Within DD-PBE0, an O vacancy occupied by a single H atom in amorphous In-Al-Zn-O (In:Al:Zn = 3:1:2) (remark: a learned potential made the glass; not checked against measurements; some of its traps are shallow in r2SCAN, and may ionise in a larger cell; at some sites another trap is over 1 eV lower) is found to have a transition energy E(+1/-1), standard deviation over sites of 0.16 eV and a standard deviation of the (+1/-1) charge transition level over sites, after any downhill hop in each charge state of 0.22 eV.
The $\mathrm{Si_{B}}$-$\mathrm{V_{B}}$ associate in cubic boron arsenide (F-43m) (net charge -2 e) was studied in r2SCAN (remark: such values missed their lab check, which had only other elements; one k-point can split like atoms by about 0.3 eV), where its initial-state contribution to the B 1s XPS binding-energy shift from the pristine crystal, averaged over 2 atoms 2.9 Å from the defect centre equals -0.83 eV, its initial-state contribution to the B 1s XPS binding-energy shift from the pristine crystal, averaged over 2 atoms 3.8 Å from the defect centre equals -0.96 eV, its initial-state contribution to the B 1s XPS binding-energy shift from the pristine crystal, averaged over 4 atoms 4.4 Å from the defect centre equals -0.95 eV and its ΔE$_B$(B 1s) w.r.t. perfect bulk (initial-state approx., 1 atom, 5.0 Å from defect center) equals -0.97 eV.
Within r2SCAN+rVV10, initially clean Au(100) after adsorption of 8.9 I atoms per nm² (surface area of 1.34 nm² per cell) (remark: a rebuilt layer, which a real surface needn't reach; from a provisional projection) is found to have a mean ICOHP for I-Au pairs where the added I binds to 2 Au of -1.54 eV and a ⟨ICOBI⟩(I–Au), added I, CN_Au = 2 of 0.29.
an In dangling bond (backed by two As and two O) near the interface of Al2O3 on In-terminated InAs(001) (1.0 Å into the InAs from interface 1, the upper cation-terminated (001) face of InAs against Al2O3, total charge 0, reaction: In• + NH3 → In-NH2 + H) was studied in r2SCAN (remark: one path at one site in one model; an end point may not be fully relaxed; may include a change elsewhere in the stack; the released atom ends up bonded, not free; not checked against measurements), where its reverse activation energy equals 0.97 eV.